tetragonal CdCu4FeIn2Te8 (P-4)
functional: r²SCAN
mean atomic volume: 29.1 A^3/atom

orthorhombic Al7Mn7Ni2 (Pmm2)
functional: r²SCAN
formation energy per atom: -0.31 eV per atom